Lu2NiCrO6 in P21/c, couplings: orders-hse06, transition: Curie, tesla: 5; HSE06 fit to orders, Monte Carlo; Curie temperature from HSE06 energy mapping 44 K
CaMnFe4O8 in F-43m, transition: Curie; HSE06 fit to orders, Monte Carlo; Curie temperature from HSE06 energy mapping 256 K
VO₂ in Pmn2₁, No. 31; HSE06 fit to orders, Monte Carlo; Curie temperature from HSE06 energy mapping 52 K
Ac₂NiMnO₆ in Fm3̄m, No. 225, transition: Curie; HSE06 fit to orders, Monte Carlo; Curie temperature from HSE06 energy mapping 341 K
Bi₂NiMnO₆ in C2/c, No. 15; HSE06 fit to orders, Monte Carlo; Curie temperature from HSE06 energy mapping 142 K; vs observed: Bi2NiMnO6 (C2): Curie temperature = 140 K (bulk)
CuMn(CO₃)₂ in P1̄, No. 2, transition: Curie; HSE06 fit to orders, Monte Carlo; Curie temperature from HSE06 energy mapping 39 K
Cd₃InCr₈AsSe₃S₁₂ in Pm, No. 6, transition: Curie; HSE06 fit to orders, Monte Carlo; Curie temperature from HSE06 energy mapping 135 K
La2W2O7 in I41/a, transition: Curie; HSE06 fit to orders, Monte Carlo; Curie temperature from HSE06 energy mapping 151 K
FeV(BO₃)₂ in R3̄, No. 148, transition: Curie; HSE06 fit to orders, Monte Carlo; Curie temperature from HSE06 energy mapping 148 K
AgInCr₄Se₈ in F4̄3m, No. 216; HSE06 fit to orders, Monte Carlo; Curie temperature from HSE06 energy mapping 173 K; vs observed: Ag0.5In0.5Cr2Se4 (alloy): Curie temperature = 50 K
GaVO₃ in R3c, No. 161; HSE06 fit to orders, Monte Carlo; Curie temperature from HSE06 energy mapping 28 K
Fe2O3 in Imma, transition: Curie; HSE06 fit to orders, Monte Carlo; Curie temperature from HSE06 energy mapping 779 K; vs observed: Fe2O3 (γ): Curie temperature = 870 K (powder)